Calculated properties

Formula & Symmetry & System & Method & Remark & Result \\
\hline
GeSSe & - & neutral Se on the Ge site (SeGe) in a sheet, in-plane strain ε$_{xx}$ = ε$_{yy}$ = -1%, 36 atoms per cell & LDA & doubtful & VBM depth below vacuum 5.83 eV \\
GePbCSn & R3m, rhombohedral & - & rev-vdW-DF2 & - & density of electronic states g(E) within roughly 0.4 eV on either side of the Fermi level 0.232 states/eV per atom \\
BaSrRuSnO6 & No. 82 & - & r2SCAN & - & total magnetic moment per atom 0.20 Bohr magnetons per atom \\
InGa2Sb3 & P3m1 & Te substituting for Sb (next to 3 Ga and 1 In), 1 in 12 & PBE & doubtful & ΔE$_{sub}$ -0.08 eV \\
CoCu$_{2}$ & I4/mmm, tetragonal & (001) slab, 5.5 Å thick film & PBE & - & density of electronic states g(E) within roughly 0.2 eV on either side of the Fermi level 0.858 states/eV per atom; spin polarization near the Fermi level -58.28 %; largest on-site spin moment 1.655 Bohr magnetons \\
Pb$_{3}$SnI$_{8}$ & P2/m, monoclinic & two-dimensional crystal, 2-layer stack & PBE+D3(BJ) & - & VBM depth below vacuum 5.96 eV \\
I-Cu2WS4 & I-42m & sheet, 1 layer & SCAN & doubtful: it includes the strain energy of another functional's geometry & ΔE$_{f}$ -0.52 eV/atom \\
PdAs2 & Pa-3 & (001) surface, 9.1 Å film & PBE & - & calculated E$_{g}$ 0.00 eV \\